First-principles data

According to DFT (r2SCAN), Zr$_{3}$AlS (Cmcm, no. 63) has an average DOS within approximately ±0.2 eV of the Fermi level of 0.669 states/eV per atom, a G$_{VRH}$ of 57.23 GPa, an E$_{VRH}$ of 148.6 GPa, an isotropic Poisson ratio (VRH) of 0.298, a longitudinal sound speed in the polycrystalline material of 6.029 km/s and a polycrystalline transverse sound velocity of 3.232 km/s.
According to WC, Mo$_{3}$Rh (Pm-3n, no. 223) has an average DOS within approximately ±0.2 eV of the Fermi level of 1.345 states/eV per atom.
According to LAK, WTiSi$_{3}$C$_{5}$ (P3m1, no. 156) has an average DOS within approximately ±0.2 eV of the Fermi level of 0.303 states/eV per atom.
At the DFT-LDA level, Ni$_{3}$Sn$_{4}$ (P-3m1, no. 164) (in the unit cell of Ge$_{3}$Sn$_{4}$) (remark: doubtful: the average over energy may be far from the value at the Fermi level itself, and can even change the other way) shows an average DOS within approximately ±0.2 eV of the Fermi level of 0.614 states/eV per atom.
According to DFT (PBEsol), Tm$_{2}$O$_{2}$Te (P-3m1, no. 164) has an average DOS within approximately ±0.2 eV of the Fermi level of 3.141 states/eV per atom, an electron spin polarization in an energy window around E$_{F}$ of -94.70 % and a highest spin moment of any atom of 1.599 μ_B.
At the DFT (PBEsol) level, CaAu$_{5}$Ge$_{2}$ (Immm, no. 71) shows an average DOS within approximately ±0.2 eV of the Fermi level of 0.325 states/eV per atom.
At the DFT (PBEsol) level, TaSi (Cmmm, no. 65) shows an average DOS within approximately ±0.2 eV of the Fermi level of 0.411 states/eV per atom and a Fermi-surface average of v$_{F}$ of 8.331 10⁵ m/s.
According to WC, NbMoCr$_{2}$N$_{2}$ (P4mm, no. 99) (under biaxial strain of -0.5% in the (001) plane) has an average DOS within approximately ±0.2 eV of the Fermi level of 0.416 states/eV per atom.
According to DFT (r2SCAN), C54 titanium digermanide (Fddd, no. 70) (uniaxially strained by +1.5% along [010]) has an average DOS within approximately ±0.2 eV of the Fermi level of 0.339 states/eV per atom, an E$_{strain}$ of 2.240 meV atom⁻¹ and a uniaxial stress σ (positive in tension) of 3.268 GPa.
At the DFT-LDA level, Ag$_{2}$HgSiSe$_{3}$Te (Cm, no. 8) (under biaxial strain of +0.75% in the (010) plane) shows an average DOS within approximately ±0.2 eV of the Fermi level of 0.063 states/eV per atom.
According to SCAN, Pd$_{2}$AuAgSn$_{4}$ (P-3m1, no. 164) (uniaxially strained by +1.5% along [0001]) has an average DOS within approximately ±0.2 eV of the Fermi level of 0.328 states/eV per atom and a uniaxial stress σ (positive in tension) of 1.233 GPa.
According to OFR2, Cr$_{8}$Ru (I4/mmm, no. 139) (under biaxial strain of +3% in the (001) plane) has an average DOS within approximately ±0.2 eV of the Fermi level of 1.003 states/eV per atom.
At the DFT-LDA level, TaNbS$_{4}$ (R3m, no. 160) shows an average DOS within approximately ±0.2 eV of the Fermi level of 0.566 states/eV per atom.
At the r²SCAN+D3(BJ) level, TiGaBr$_{6}$ (R-3, no. 148) shows an average DOS within approximately ±0.2 eV of the Fermi level of 0.306 states/eV per atom.
At the DFT (r2SCAN) level, VFeCoRh (Pmmm, no. 47) (remark: doubtful) shows an average DOS within approximately ±0.2 eV of the Fermi level of 0.691 states/eV per atom, a Fermi-surface average of v$_{F}$ of 3.331 10⁵ m/s, an electron spin polarization in an energy window around E$_{F}$ of -83.87 %, a highest spin moment of any atom of 2.875 μ_B and a local orbital moment on the most magnetic species of 0.053 μ_B.
At the DFT (r2SCAN) level, BaPbCo2O6 (P-6m2) (spins ferromagnetic) shows an average DOS within approximately ±0.2 eV of the Fermi level of 0.404 states/eV per atom, an electron spin polarization in an energy window around E$_{F}$ of -99.94 % and a highest spin moment of any atom of 0.773 μ_B.
At the DFT (PBEsol) level, Hf2ZrN (Cmmm) shows an average DOS within approximately ±0.2 eV of the Fermi level of 0.443 states/eV per atom, a Fermi-surface average of v$_{F}$ of 4.079 10⁵ m/s, a G$_{VRH}$ of 71.73 GPa, an E$_{VRH}$ of 184.6 GPa, an isotropic Poisson ratio (VRH) of 0.287 and a longitudinal sound speed in the polycrystalline material of 4.639 km/s.
At the DFT (PBEsol) level, CrB-type vanadium monoboride (Cmcm, no. 63) (uniaxially strained by -4.5% along [010]) shows an average DOS within approximately ±0.2 eV of the Fermi level of 0.285 states/eV per atom, a Fermi-surface average of v$_{F}$ of 3.753 10⁵ m/s, an E$_{strain}$ of 40.66 meV atom⁻¹ and a uniaxial stress σ (positive in tension) of -33.73 GPa.
At the r²SCAN+D3(BJ) level, Zr$_{3}$S$_{3}$Se$_{2}$Te (Cm, no. 8) (under biaxial strain of -4.5% in the (001) plane) shows an average DOS within approximately ±0.2 eV of the Fermi level of 0.170 states/eV per atom, an E$_{strain}$ of 45.18 meV atom⁻¹ and a mean in-plane stress σ$_{∥}$ (positive = tensile) of -6.324 GPa.
According to HISS, CrIr$_{2}$ (C2/m, no. 12) has an average DOS within approximately ±0.2 eV of the Fermi level of 0.605 states/eV per atom.
At the WC level, TiPd (P4/nmm, no. 129) shows an average DOS within approximately ±0.2 eV of the Fermi level of 1.085 states/eV per atom and a Fermi-surface average of v$_{F}$ of 2.559 10⁵ m/s.
According to SCAN, MgCu4Sn (F-43m) (-2.25% uniaxial strain along [001]) has an average DOS within approximately ±0.2 eV of the Fermi level of 0.139 states/eV per atom.
According to AM05, LaRuGe (P4/nmm, no. 129) has an average DOS within approximately ±0.2 eV of the Fermi level of 0.778 states/eV per atom.
At the hybrid DFT (HSE06) level, Ti (Pm-3n) shows an average DOS within approximately ±0.2 eV of the Fermi level of 0.498 states/eV per atom, an electron spin polarization in an energy window around E$_{F}$ of -54.32 % and a highest spin moment of any atom of 1.083 μ_B.